formula, symmetry, case, method, result
Ca4P2Te, I-42d, temperature: 600 K, r²SCAN+rVV10, frequency at 50% cumulative lattice thermal conductivity for 100 nm grains 58 1/cm; frequency at 90% cumulative lattice thermal conductivity for 100 nm grains 198 1/cm
double perovskite La2MgSnO6, -, temperature: 600 K, r²SCAN, a-axis phonon thermal conductivity κ_ph 2.6 W/m·K; lattice contribution to the b-axis thermal conductivity 2.3 W/m·K; lattice thermal conductivity along the c axis 2.6 W/m·K
Hg2SnSiAs4, I-4, -, r²SCAN+rVV10, avg. on-site spring constant k of Hg 74 N/m; avg. on-site spring constant k of Sn 161 N/m; avg. on-site spring constant k of Si 190 N/m; avg. on-site spring constant k of As 154 N/m
BeZnSn2As4, I-42m, -, r²SCAN, maximum phonon frequency 495 1/cm; frequency of the highest longitudinal optical (LO) mode at the Γ point 488 1/cm; mean vibrational frequency 196 1/cm; Debye temperature θ_D from the average phonon frequency 376 K; widest gap in the phonon density of states 172 1/cm; zero-point energy correction 36.5 meV atom⁻¹